Q: What does r2SCAN give for an oxygen interstitial defect in cubic ordered Ga₀.₇₅Al₀.₂₅P (P4̄3m) (ordered alloy)?
A: The nearest-neighbour O–P distance, charge state 0 is 1.58 Å and the nearest-neighbour O–Al distance, charge state -2 is 1.84 Å.